With PBE, we obtain for arsenic incorporated on the sulfur sublattice in CdPbSTe (R3m) (14.3% As-doped) a lattice constant a of 4.279 Å, a lattice constant c of 21.00 Å, a mean distance from the doped site to its 6 nearest neighbours of 2.953 Å and a change in volume per atom of 0.282 %.

With rev-vdW-DF2, we obtain for bismuth incorporated on the germanium sublattice (site 1 of 2) in ordered Ge$_{0.75}$Si$_{0.25}$O$_2$ (C2/m) (1 of 9 replaced) (remark: doubtful: it includes the strain energy of another functional's geometry) a substitution energy of 4.43 eV.

With RPBE, we obtain for AgS$_2$Sc (11$\bar{2}$0) (R3m) (7.4 Å thin film) an electron affinity of 3.80 eV.

With LDA, we obtain for ordered MgS$_{0.5}$Se$_{0.5}$ (R3m) an energy of formation of -1.37 eV per atom.

Calculations on a 2D slab of BiSb$_3$Se$_4$Te$_2$ (Pm) (2-layer-thick film) with r²SCAN yield an ionization potential of 5.34 eV.

With MACE-MPA-0 (machine-learned potential), we obtain for B$_6$Ba$_3$GeO$_{16}$Sn (P1) a volume of 12.8 Å³ per atom.

In experiments on bulk Si3N4 (amorphous), the band gap is 5.0 eV (298 K). With PBE0@PBE, we obtain for β-silicon nitride (0001) (7.3 Å thin film) a computed band gap of 4.00 eV.

Calculations on a neutral silicon-on-lead antisite in lead metasilicate (PbSiO$_3$) (Pm$\bar{3}$m) (vs. pure elements, 40 atoms/cell) with LAK (remark: doubtful: it includes the strain energy of another functional's geometry) yield a defect formation energy of 2.83 eV.

Calculations on a neutral indium-site vacancy in ordered In$_{0.5}$Ga$_{0.5}$AlO$_3$ (R3) (supercell size: 40 atoms) with revPBE yield a net spin moment of the cell of 3 μB and a largest spin moment on one atom of 0.462 μB.

Calculations on ordered Hf$_{0.5}$Zr$_{0.5}$C (110) (P4/mmm) (4.6 Å thin film) with LDA yield a mean distance to the nearest neighbour of 2.183 Å, a distance between the film's outermost nuclei of 2.223 Å and a shortest distance between two atoms of 2.159 Å.

Calculations on Br$_4$F$_2$Mg$_3$ (100) (I4/mmm) (11.6 Å thin film) with PBEsol yield a surface energy of 0.17 J/m².

Calculations on S$_2$SiTa$_2$ (R$\bar{3}$m) with PBE+D3(BJ) yield a computed band gap of 0.00 eV.